HgIn2Se4 (P-42m) by AM05 → formation energy -0.5 eV atom⁻¹
Ti4ZrRh (No. 123) by DFT-PBEsol → near-Fermi-level density of states (DOS, window half-width ≈ 0.2 eV) 0.998 states/eV per atom, Voigt–Reuss–Hill shear modulus 54.39 GPa, E_VRH 143.4 GPa, C11 227.6 GPa, C12 77.66 GPa, C13 107.7 GPa
BaCdSe2O6 (No. 148), lattice fixed to that of BaSrSe2O6 by r2SCANh+SOC → calculated bandgap 4.7 eV
FeCoNi2 (P4/mmm), +2% biaxial strain in the (001) plane, other dimensions held by MEAM (force field) (remark: without LO-TO splitting) → top zone-centre optical mode 273 cm⁻¹
ZnAl4As4S (No. 160) by DFT-PBEsol → lowest ω_opt(Γ) (< 0 if imaginary) 49.49 cm⁻¹, direction-averaged optical dielectric constant 8.849, n_∞ (orientational average) 2.975
KAlTe2 (C2) by WC → directionally averaged hole effective mass (harmonic mean) 1.209 mₑ
SrNi2Ge2 (I4/mmm) by DFT-PBEsol → phonon-limited in-plane resistivity ρ_ab at 300 K 30.26 uOhm cm, phonon-limited resistivity along the c axis at 300 K 27.18 uOhm cm, total EPC strength λ 0.625, electron MFP at 300 K 3.999 nm
LiYAuTl (No. 216) by PET-OMat-S (machine-learned potential) → longitudinal sound speed in the polycrystalline material 3.338 km/s, v_t (polycrystal) 1.775 km/s, Debye temperature from elastic constants 215.1 K
Fe6AlGaSi4 (No. 139), [001] axis strained uniaxially by -1.5% by PET-MAD-S 1.6 (machine-learned potential) (remark: without LO-TO splitting) → top zone-centre optical mode 455 cm⁻¹
VRh (No. 123) by rMS-RPBEl → near-Fermi-level density of states (DOS, window half-width ≈ 0.2 eV) 1.050 states/eV per atom, ⟨v_F⟩ 4.457 10⁵ m/s
MgCdSSe (No. 25), 1.5 GPa by DFT-r2SCAN → lattice parameter a 4.141 Å, b lattice parameter 4.161 Å, c-axis length 5.808 Å, density 4.111 g/cc, ⟨d_NN⟩ 2.490 Å, d_min(Mg–first shell) 2.441 Å
Ba2ZnF6 (P-3m1), +0.75% uniaxial strain along [0001] by DFT-r2SCAN → strain energy 0.214 meV/atom, uniaxial stress (tension positive) 0.632 GPa